Simulation summary

clean (0001) surface of ruthenium, reaction Hf(NMe2)4 → Hf(NMe2)3* + NMe2* (Hf(NMe2)4 = tetrakis(dimethylamido)hafnium) at a full inhibitor layer of methanesulfonic acid (bound by MeSO3H → CH3SO3* + ½ H2; 5.7 per nm²), 1.57 nm² surface unit cell, gas-phase pressure of 10 Pa; transition-state theory on r2SCAN+rVV10 (remark: not checked against measurements; a structure isn't fully relaxed; an inhibitor lifts off the surface, over an unknown barrier; from a constrained structure, not a true saddle; includes a rearrangement of the surface; the inhibitors move aside, over an unknown barrier; with estimated vibrations); log10 of the prefactor of the reaction from the adsorbed state in s⁻¹ (250 °C) 8.6; log10 of the rate constant of the reaction from the adsorbed state in s⁻¹ (250 °C) -27.4
AlH3(N(CH3)3)* decomposition to AlH3* and N(CH3)3* over Ir(111); RPBE//rev-vdW-DF2 (remark: this method puts whole depositions too far uphill; a bond is so stretched that an adsorbate may be little more than its pieces); reaction energy (each species adsorbed separately) 0.62 eV
otherwise H-terminated 4H-SiC(000-1) with bilayer steps, reaction SiH2(g) + CH3* → CH2(SiH3)* (insertion in a surface bond) at a surface Si atom at a step's edge, neighbouring Si atom carrying H, lateral cell area 2.62 nm²; HSE06-D3(BJ)//r2SCAN+rVV10 (remark: not checked against measurements); activation barrier (from the adsorbed state) 1.04 eV; reverse barrier 3.05 eV
neon–silicon neutral-atom pair in isolation, lowest state identified, atoms colliding head-on, vs. initial relative kinetic energy; scalar-relativistic PBE0 (remark: not checked against measurements); distance of closest approach (at 1000 eV) 0.3415 Å; distance of closest approach (at 3000 eV) 0.2086 Å
the reaction Co(Cp)* → Co(cyclo[CCHCHCHCH])* + H* on Si-terminated CoSi2(111); harmonic transition-state theory on RPBE//rev-vdW-DF2; log10 of the forward rate constant in s⁻¹ (200 °C) -7.1; log10 of the forward rate constant in s⁻¹ (300 °C) -3.7; log10 of the forward rate constant in s⁻¹ (400 °C) -1.2; log10 of the backward rate constant in s⁻¹ (300 °C, per site at unit coverages) 1.5
orthorhombic scandium silicide ScSi (No. 63), random distribution of Si on the Sc sublattice, c = 6.2/100 per lattice site, or 12% relative to Sc sites only, static ions, directional average; r2SCAN + Kubo-Greenwood on PBEsol geometries (remark: not checked against measurements; many defects may have changed form on relaxing); residual resistivity 102 μΩ cm; residual resistivity per defect concentration 16 μΩ cm per % of sites
elementary step CHNH2* → CHNH* + H* on the Ru/Si-terminated (110) surface of RuSi in the CsCl structure type; harmonic transition-state theory on rev-vdW-DF2 (remark: this method missed its lab check on barriers); log10 of the forward rate constant in s⁻¹ (200 °C) 2.8; log10 of the forward rate constant in s⁻¹ (300 °C) 4.5; log10 of the forward rate constant in s⁻¹ (400 °C) 5.8; log10 of the backward rate constant in s⁻¹ (300 °C, per site at unit coverages) 4.8
clean (110) surface of molybdenum, reaction Mo(C6H6)2 → C12H11Mo* + H* (by C-H scission) at a full inhibitor layer of bis(dimethylamino)dimethylsilane (bound by SiMe2(NMe2)2 → SiC6H17N2* + ½ H2; 2.0 per nm²), 1.54 nm² surface unit cell; rev-vdW-DF2//r2SCAN+rVV10 (remark: not checked against measurements; an unconfirmed saddle; the inhibitors move aside, over an unknown barrier); activation barrier (from the adsorbed state) 2.00 eV
elementary step SiH2I2* → SiH2I* + I* on NiSi(111) (Ni/Si termination, Si precoverage 2.6 nm⁻²), 1.16 nm² surface supercell; rev-vdW-DF2 (remark: not checked against measurements); reaction energy (each species adsorbed separately) -0.91 eV
ZrO2 in the monoclinic P21/c phase with cation-site fractions of 6.25% Y and 6.25% Ga and a compensating O-site vacancy fraction of 3.12%, σ = 0, single SQS configuration, Zr28Y2Ga2O62; PBEsol (remark: not checked against measurements); shortest edge of the pseudocubic cell 5.160 Å; middle edge of the pseudocubic cell 5.199 Å; longest edge of the pseudocubic cell 5.292 Å
wurtzite GaN doped with 20.8% B on the cation sites, σ = 0, single SQS configuration, Ga38B10N48; LDA (remark: the same calculation in r2SCAN+rVV10 missed its lab check); optical permittivity perpendicular to c 5.58; optical permittivity along c 5.87
monoclinic indium gallium zinc oxide InGaZnO4 (No. 10), P on the O site, ordered-cation model, O site with local environment In×3, Zn×1, mean 2.12 Å, N↑ − N↓ equivalent to 1 μB at q = +4 and 0 μB at q = +3; r2SCAN (remark: it has rearranged away from the named sites; one charge is never the lowest (negative U); an unsure charge correction; such values missed their lab check); relaxation energy (charge +4, from the geometry of charge +3) 1.10 eV